Calculated properties

- SC16 GaAs [Pa-3], (001) surface, 10.4 Å film: r²SCAN E_surf 0.54 J/m2; vs observed: GaAs (zinc-blende, F-43m): surface energy = 0.86 J/m² ((110) face)
- orthorhombic ScTeS [#63], neutral Te_Sc, 36-atom supercell, elemental reference states: PBEsol formation energy 5.06 eV
- monoclinic Sr2CuP2O8 [#12], neutral Vac_P, periodic cell with 26 atoms: PBEsol+U (remark: not the ground state) total magnetic moment per cell 3 Bohr magnetons, largest atomic spin magnetic moment 0.894 Bohr magnetons
- CuAg3Bi2O8 [P-1]: SevenNet-0 (machine-learned potential) vt (polycrystal) 2.042 km/s, Debye temperature from elastic wave velocities 289.3 K
- PbB2O3F2 [P31m], sheet, 1 layer: HSEsol (remark: doubtful) conduction band minimum below the vacuum level 6.99 eV
- AuAg4 [R-3m]: PBEsol lowest Γ-point phonon frequency excluding acoustic modes (imaginary reported as negative) 37.57 cm-1
- tetragonal Zr2PtNi3Si4 [#115], neutral Si_Pt, periodic cell with 40 atoms: r²SCAN mean outward NN displacement Δr around the defect 0.033 Å, max. displacement of host atoms 0.116 Å
- InGa4Al [C2/m], (100) surface, 10.2 Å film: LDA calculated bandgap energy 0.00 eV
- tetragonal Pb7S5Se2 [#139], neutral Vac_S (site 3 of 3), 28-atom supercell, elemental reference states: r²SCAN (remark: doubtful: it includes the strain energy of another functional's geometry) formation energy 2.31 eV
- orthorhombic Pt4CuAl3 [#69], (100) slab, thickness t = 4.0 Å: PET-OMAD-S (machine-learned potential) E_surf 1.80 J/m2
- trigonal NbMo2RuN4 [#156], neutral Vac_Ru, 32-atom supercell, elemental reference states: revTPSS (remark: doubtful: it includes the strain energy of another functional's geometry) formation energy -1.88 eV
- MgPb3S2Se2 [R3m], (11-20) surface, 4.1 Å film: HSE06 ionization energy 5.58 eV
- chalcopyrite copper gallium ditelluride [#122], (110) slab, thickness t = 4.2 Å: PET-OMAD-S (machine-learned potential) E_surf 0.34 J/m2
- AlTeBr [P-1]: rev-vdW-DF2 density ρ 4.024 g/cm³, avg. NN distance rNN 2.419 Å, average bond length from Al to its 6 closest atoms 2.836 Å
- cubic Cs2FeNiC6N6 [#225], neutral N_C, 32-atom supercell, elemental reference states: r²SCAN formation energy 1.50 eV
- monoclinic Ag4Cd2SnGeS8 [#6]: HSE06 enthalpy of mixing ΔH_mix from the Pmn21 end members Ag2CdGeS4 and Ag2CdSnS4 2.212 meV per atom
- hexagonal yttrium disilicide, (10-11) slab, thickness t = 7.8 Å: r²SCAN E_vac − EF 4.07 eV; vs observed: YSi2 (phase not stated): work function = 3 eV
- tetragonal VCuGa2 [#123], neutral vanadium-on-Ga antisite, 32-atom supercell, elemental reference states: PET-MAD-S 1.6 (machine-learned potential) formation energy 0.49 eV
- scheelite-type yttrium vanadate, Pb_Y, substitution level 1/8: r²SCAN (remark: doubtful: it includes the strain energy of another functional's geometry) substitutional energy 8.40 eV
- hexagonal TaVB4 [#191]: r2SCAN+D3(BJ)-ATM+SOC density of states N(E) averaged over approximately EF ± 0.2 eV 0.370 states/eV per atom
- orthorhombic Sr2HfTe4 [#55], (010) slab, thickness t = 13.1 Å: N12-SX calculated bandgap energy 1.45 eV
- monoclinic Pd3AgZn [#12], neutral C_i, periodic cell with 30 atoms: r2SCAN+D3(BJ) density of states N(E) averaged over approximately EF ± 0.4 eV 0.351 states/eV per atom
- monoclinic Sb2SeTe2 [#12], 2D sheet, layer count 1: HSE06+D3 cleavage energy Ecl 0.25 J/m2
- monoclinic Ba8AuIn2 [#12], (001) slab, thickness t = 7.6 Å: vdW-DF2 calculated bandgap energy 0.00 eV